Calculated properties

Q: What does r2SCAN+rVV10 give for the reaction MoO2Cl2 → MoO2Cl(H)* + Cl* (addition of the surface's O-H to its oxo ligand, with what it took from the surface in brackets, in which further bonds part too) on aminated m-HfO2(001) with 3.8 bridging NH2/nm² and 3.8 bridging OH/nm² (A = 1.06 nm² per cell) (remark: this method missed its lab check on barriers; a lower path may exist; the saddle may be that of another motion; the slab has a lower form)?
A: The activation energy Ea referenced to the adsorbed state is 1.23 eV and the ETS relative to the separated reactants is -0.69 eV.

Task: estimate the r2SCAN+rVV10 result for the reaction Cu(dmap)2 → C10H23CuN2O2* + H* (by C-H scission, with the H going to the surface's N; Cu(dmap)2 = bis(1-dimethylamino-2-propoxo)copper) on pristine TiN(100) (A = 1.78 nm² per cell) (remark: this method missed its lab check on barriers; the adsorbed molecule has a nearly broken bond).
Answer: activation energy Ea referenced to the adsorbed state 1.39 eV